We ran rev-vdW-DF2 on the reaction Si2H6* + Cl* → SiH3SiH2* + HCl* on Ni/Si-terminated NiSi(010) (axes b < a < c) (remark: the barrier may be far too high, as the path may not begin at the reactant's lowest pose) and found that its length of the breaking Si-H bond in the transition state is 2.09 angstrom, its hydrogen-chlorine distance in the activated complex (bond being formed) is 1.57 angstrom, its rigid-slab imaginary frequency at the first-order saddle point, given as a positive number is 700 1/cm, its net charge on the adsorbate at the saddle point (Bader partitioning) is -0.09 e and its change in forward activation energy on including zero-point energy is -0.11 eV.

We ran rev-vdW-DF2 on H elimination from adsorbed SiH3Cl to adsorbed SiH2Cl on Si-terminated IrSi(011) (lattice axes b < a < c) carrying 7.6 preadsorbed Si/nm² (1.57 nm² cell) and found that its length of the breaking Si-H bond in the transition state is 1.64 angstrom, its rigid-slab imaginary frequency at the first-order saddle point, given as a positive number is 168 1/cm, its net charge on the adsorbate at the saddle point (Bader partitioning) is -0.21 e and its change in forward activation energy on including zero-point energy is -0.06 eV.

We ran rev-vdW-DF2 on SiH2Cl2(ads) → SiHCl2(ads) + H(ads) on acac-precovered (2.6 nm⁻²) Co/Si-terminated CoSi(100) (1.56 nm² cell, acac: acetylacetonate) and found that its length of the breaking Si-H bond in the transition state is 2.02 angstrom, its rigid-slab imaginary frequency at the first-order saddle point, given as a positive number is 163 1/cm, its net charge on the adsorbate at the saddle point (Bader partitioning) is -0.26 e and its change in forward activation energy on including zero-point energy is -0.07 eV.

When the dissociation of adsorbed SiHN(CH3)2 into adsorbed SiN(CH3)2 and H on the Si/Ti-terminated Ti5Si3(0001) surface is calculated with rev-vdW-DF2 (remark: the program warned about an electronic state; the barrier may be too low, as DFT didn't follow the whole path), the length of the breaking Si-H bond in the transition state is 1.94 angstrom, the rigid-slab imaginary frequency at the first-order saddle point, given as a positive number is 229 1/cm, the net charge on the adsorbate at the saddle point (Bader partitioning) is -1.02 e and the change in forward activation energy on including zero-point energy is -0.07 eV.